crystal & system & method & remark & log10 of the desorption rate constant of the gaseous product in s⁻¹ at 250 °C \\
\hline
methylated a-SiO$_{2}$ slab modeling SiOCH, bearing 2.8 Si-CH$_{3}$ groups and 1.4 OH groups per nm² & reaction O-H* + PH3 → O-PH2* + H2, at a gas pressure of 10 Pa, in a 1.45 nm² simulation cell & transition-state theory on optB88-vdW//r²SCAN+rVV10 & not checked against measurements; one patch of a glass that a learned potential made; the slab may have a lower form & 12.3 \\